Calculated properties

[r²SCAN+rVV10] 2L-ZrSeS (remark: this method failed a lab check: work of separation): work of adhesion = 0.278 J m⁻²
[r²SCAN+rVV10 with HSE06 band edges] I4/m Ti4O5(001) on Pm-3m BaZrO3(100) (remark: this method failed a lab check: a barrier's change between two metals on one substrate): Φ_Bn = 0.707 eV, Φ_Bp = 3.97 eV